First-principles data

DFT (r2SCAN) predicts that La2AgZn4Ga3 (space group P-4m2) has an orbital-resolved DOS at EF for La 5d (eV⁻¹ per La atom) of 0.75, an orbital-resolved DOS at EF for La 4f (eV⁻¹ per La atom) of 0.080, an orbital-resolved DOS at EF for Ag 4d (eV⁻¹ per Ag atom) of 0.055, an orbital-resolved DOS at EF for Zn 3d (eV⁻¹ per Zn atom) of 0.012, an orbital-resolved DOS at EF for Ga 4s (eV⁻¹ per Ga atom) of 0.024 and an orbital-resolved DOS at EF for Ga 4p (eV⁻¹ per Ga atom) of 0.34.

DFT (r2SCAN) predicts that Ba2AlGe (space group Amm2) has an orbital-resolved DOS at EF for Ba 5d (eV⁻¹ per Ba atom) of 0.37, an orbital-resolved DOS at EF for Al 3p (eV⁻¹ per Al atom) of 0.34, an orbital-resolved DOS at EF for Ge 4s (eV⁻¹ per Ge atom) of 0.002 and an orbital-resolved DOS at EF for Ge 4p (eV⁻¹ per Ge atom) of 0.11.

DFT (r2SCAN) predicts that LaRhPt (space group P-6m2) has an orbital-resolved DOS at EF for La 5d (eV⁻¹ per La atom) of 0.032, an orbital-resolved DOS at EF for La 4f (eV⁻¹ per La atom) of 0.017, an orbital-resolved DOS at EF for Rh 4d (eV⁻¹ per Rh atom) of 0.21 and an orbital-resolved DOS at EF for Pt 5d (eV⁻¹ per Pt atom) of 0.092.

DFT (r2SCAN) gives Y2PtAu (space group P2_1/m) an orbital-resolved DOS at EF for Y 4d (eV⁻¹ per Y atom) of 0.74, an orbital-resolved DOS at EF for Pt 5d (eV⁻¹ per Pt atom) of 0.097 and an orbital-resolved DOS at EF for Au 5d (eV⁻¹ per Au atom) of 0.039.